## O-vacancy defect close to the Al2O3 (amorphous)/ZnO(11-20) heterointerface, interface 2, 5.6 Å into ZnO, 4×Zn coordination
TASK results
remark: one site in one model; the same calculation in HSE06 missed its lab check
(+2/0) charge transition level above the VBM of ZnO: 0.56 eV